PBEsol+DMFT predicts that MnPd$_4$Ni (space group P$\bar{1}$) has a calculated E$_{gap}$ of 0.00 eV.
HSE06+D3(BJ) predicts that C10H7N3 (space group P-1) (+2.4% biaxial strain in the (010) plane, other dimensions held) has a calculated lowest direct band-gap energy E$_{dir}$ of 3.183 eV.